First-principles data

| Compound | Case | Theory | Remark | Result |
|---|---|---|---|---|
| surface reaction CoH(ads) → Co(ads) + H(ads) on Co/Si-terminated CoSi2(110) | - | optB88-vdW//rev-vdW-DF2 | the same calculation in rev-vdW-DF2 missed its lab check | activation barrier relative to the adsorbed reactant 0.31 eV |
| reaction TaCp(CO)2* → TaCp(CO)* + CO* on N-terminated ε-TaN(10-11) | - | optB88-vdW//rev-vdW-DF2 | the same calculation in rev-vdW-DF2 missed its lab check; a pose with a barely broken bond is lower | activation barrier relative to the adsorbed reactant 0.04 eV |
| Al(C2H5)3* → Al(C2H5)2* + C2H5* on the (001) face of θ-CuAl2, Al-terminated, with 1.1 hfac nm⁻² preadsorbed | 1.83 nm² cell, hfac: hexafluoroacetylacetonate | optB88-vdW//rev-vdW-DF2 | the same calculation in rev-vdW-DF2 missed its lab check on clean surfaces' barriers; the surface itself rearranges | activation barrier relative to the adsorbed reactant 0.22 eV; ETS relative to the gas-phase reactant -1.41 eV |
| reaction Ni(dmap)* → Ni(CH3N(CH3)CH2C(CH3)O)* + H* on Al-terminated NiAl(100) | dmap: 1-dimethylamino-2-propoxide | rev-vdW-DF2 | this method missed its lab check; the barrier may be too low, as DFT didn't follow the whole path | activation barrier relative to the adsorbed reactant 1.39 eV |
| dissociation of adsorbed H2O into OH* and H* on Rh(111) bearing 1.3 hexafluoroacetylacetonate per nm² | 1.57 nm² cell, hfac: hexafluoroacetylacetonate | r2SCAN+rVV10//rev-vdW-DF2 | the same calculation in rev-vdW-DF2 missed its lab check on clean surfaces' barriers; the slab's lower magnetic state isn't used | activation barrier relative to the adsorbed reactant 1.36 eV; reverse barrier referenced to the products adsorbed separately 1.05 eV |
| dissociation of adsorbed CH3OH into CH2OH* and H* on Ir(211) bearing 1.6 hexafluoroacetylacetonate per nm² | 1.82 nm² cell, hfac: hexafluoroacetylacetonate | RPBE//rev-vdW-DF2 | - | activation barrier relative to the adsorbed reactant 0.64 eV; reverse barrier referenced to the products adsorbed separately 1.05 eV |
| the reaction MoO2F2* → MoO2F* + F* on Mo(110) precovered with 10.7 NH per nm² | 1.12 nm² cell | r2SCAN+rVV10//rev-vdW-DF2 | the same calculation in rev-vdW-DF2 missed its lab check on clean surfaces' barriers; the layer rearranges into a higher form than its reference, and a lower one may exist; the barrier may be too high, as the path starts above the reactants' lowest state | activation barrier relative to the adsorbed reactant 0.96 eV |
| dissociation of SiH2Br2* into SiH2Br* and Br* on the Si-terminated HfSi(210) surface (lattice parameters b < c < a) | - | r2SCAN+rVV10//rev-vdW-DF2 | the same calculation in rev-vdW-DF2 missed its lab check; it probably has a faster way to split | activation barrier relative to the adsorbed reactant 0.20 eV; ETS relative to the gas-phase reactant -1.86 eV |
| the reaction Ti(N(CH3)2)2Cl2* → Ti(N(CH3)2)Cl2* + N(CH3)2* on Si-terminated C54-TiSi2(111) precovered with 13.9 H per nm² | 1.36 nm² cell | optB88-vdW//rev-vdW-DF2 | the same calculation in rev-vdW-DF2 missed its lab check on clean surfaces' barriers; the surface itself rearranges; the layer rearranges into a higher form than its reference, and a lower one may exist; may include a further rebuilding of the surface; getting through the layer probably has a higher barrier | activation barrier relative to the adsorbed reactant 0.53 eV; ETS relative to the gas-phase reactant -0.34 eV |
| reaction Hf(cyclo[CCHCHCHCH])Cp(NH)Cl* → Hf(cyclo[CCHCHCHCH])Cp(NH)* + Cl* on Hf/N-terminated HfN(100) | - | rev-vdW-DF2 | this method missed its lab check | activation barrier relative to the adsorbed reactant 0.94 eV |
| reaction Zr(CH3)2Cp2* → Zr(cyclo[CCHCHCHCH])(CH3)2(Cp)* + H* on Si-terminated ZrSi2(021) (axes c < a < b) | - | rev-vdW-DF2 | this method missed its lab check; a lower path, on which other bonds change too, may exist | activation barrier relative to the adsorbed reactant 1.12 eV; ETS relative to the gas-phase reactant -0.11 eV |
| reaction Ru(dmbd)(CO)3* → Ru(CH3C(CH2)C(CH2)CH2)(CO)3* + H* on Ru(10-15) precovered with 5.9 O per nm² | 1.69 nm² cell, dmbd: 2,3-dimethylbutadiene | RPBE//rev-vdW-DF2 | the barrier may be too high, as the path starts above the reactants' lowest state; the layer rearranges into a higher form than its reference, and a lower one may exist; the search may have missed a lower arrangement of the layer | activation barrier relative to the adsorbed reactant 1.48 eV; ETS relative to the gas-phase reactant 1.24 eV |
| reaction SiH2I2* → SiHI2* + H* on Si-terminated NiSi2(111) precovered with 5.2 CH2CHCH2 per nm² | surface cell area 1.15 nm² | rev-vdW-DF2 | this method missed its lab check on clean surfaces' barriers; the surface itself rearranges; the layer has a lower arrangement that the search missed; the search may have missed a lower arrangement of the layer; the barrier may be too low, as DFT didn't follow the whole path | activation barrier relative to the adsorbed reactant 1.21 eV |
| WO(C6H6)* → WO* + C6H6* on W(110) | - | optB88-vdW//rev-vdW-DF2 | the same calculation in rev-vdW-DF2 missed its lab check; an adsorbate's ring lies on the surface, and has nearly left its metal | activation barrier relative to the adsorbed reactant 0.79 eV |
| reaction HCl* → Cl* + H* on Si-terminated IrSi(011) (axes b < a < c) precovered with 5.1 OH per nm² | surface cell area 1.57 nm² | rev-vdW-DF2 | this method missed its lab check on clean surfaces' barriers | activation barrier relative to the adsorbed reactant 0.14 eV; reverse barrier referenced to the products adsorbed separately 0.84 eV; change in transition-state energy from the clean surface, with both energies relative to the gas -0.04 eV |
| CH3NCH(ads) → CH3N(ads) + CH(ads) on Ni2Al3(10-11) with Al termination | - | optB88-vdW//rev-vdW-DF2 | the same calculation in rev-vdW-DF2 missed its lab check | activation barrier relative to the adsorbed reactant 1.51 eV |